First-principles data

At the r²SCAN on PBEsol geometries level, randomly placed Hf atoms on Sc sites in Al₃Sc (space group Pm3̄m, cubic) (12.0 defects per 100 lattice sites, i.e. 48% of the Sc sublattice) shows a rough proportion of the projected density of states (PDOS) at the Fermi energy due to scandium of 34 %, a rough proportion of the projected density of states (PDOS) at the Fermi energy due to aluminum of 32 % and a rough proportion of the projected density of states (PDOS) at the Fermi energy due to hafnium of 33 %. According to r²SCAN on PBEsol geometries, randomly placed Ga atoms on W sites in W (space group Im3̄m, cubic) (3.0 defects per 100 lattice sites) has a rough proportion of the projected density of states (PDOS) at the Fermi energy due to tungsten of 99 % and a rough proportion of the projected density of states (PDOS) at the Fermi energy due to gallium of 1 %.